Calculated properties

crystal & space group & case & method & result \\
\hline
VWRu & P4/nmm & 99Ru Mössbauer spectrum & r2SCAN & isomeric shift of ruthenium referred to Ru metal -0.05 mm/s; signed quadrupole coupling constant (QCC) of Ru -0.09 mm/s; V_zz at the Ru nucleus -1.11 ×10²¹ V/m²; Ru-site field-gradient asymmetry parameter 0.00 \\
V2SnC & R-3m & - & r2SCAN & V/N 13.8 Å³/atom \\
Gd2RaF8 & No. 12 & - & r2SCAN shifted to the HSE06 gap & absorption threshold for vertical transitions at α = 1 μm⁻¹ 9.19 eV; calculated onset energy in excess of the band gap E_g 0.18 eV; absorption threshold for vertical transitions at α = 10 μm⁻¹ 9.58 eV; direct optical absorption coefficient α at λ = 589 nm 0.00 per μm; ideal solar cell efficiency for a 0.5 μm thick absorber with direct absorption only 0.0 % \\
AlIn4Sr5 & No. 123 & - & r2SCAN & modulus of elasticity in shear 19.6 GPa; tensile modulus 48.7 GPa; Poisson's ratio (μ) 0.24; ρ_calc 4.67 g/cm³; incompressibility K 31.2 GPa; elastic anisotropy (universal index) 2.3 \\
AlNaSiS4 & No. 63 & - & r2SCAN shifted to the HSE06 gap & absorption threshold for vertical transitions at α = 1 μm⁻¹ 4.25 eV; calculated onset energy in excess of the band gap E_g 0.79 eV; absorption threshold for vertical transitions at α = 10 μm⁻¹ 5.11 eV; direct optical absorption coefficient α at λ = 589 nm 0.00 per μm; ideal solar cell efficiency for a 0.5 μm thick absorber with direct absorption only 0.0 % \\
CuMnWO6 & P42nm & - & r2SCAN+U & energy above the convex hull 56 meV per atom; ρ_calc 7.15 g/cm³ \\
BaMgIn11 & C2/m & - & r2SCAN & V/N 27.6 Å³/atom \\
Pd2LaCaP2 & No. 164 & - & r2SCAN & R at λ = 450 nm 38 %; R at λ = 550 nm 35 %; R at λ = 633 nm 39 %; R at λ = 650 nm 40 % \\